Simulation summary

Formula & Symmetry & expt. & Functional & Remark & ΔH$_{f}$ [eV/atom] \\
\hline
BaMg2Ag2Ga2 & R-3m & - & optPBE-vdW & doubtful: it includes the strain energy of another functional's geometry & -0.29 \\
Au4 Y1 Zn3 & R$\bar{3}$m, no. 166 & - & HSE06 & doubtful: it includes the strain energy of another functional's geometry & -0.44 \\
KHfBr2Cl & Cmcm & - & PBEsol & - & -1.43 \\
pyrite-type PdS2 & Pa-3 & PdS2 (Pbca): formation enthalpy -81.2 kJ/mol (298 K) & r2SCAN & - & -0.29 \\